First-principles data

With PBEsol, we obtain for CdGaInTe₄ (P222) a calculated smallest valence-to-conduction band gap at the same k-point of 0.588 eV.
Calculations on Sn2SiGeO8 (Immm) (+3% biaxial strain in the (001) plane, other dimensions held) with PBE0@PBE yield a calculated smallest valence-to-conduction band gap at the same k-point of 2.717 eV.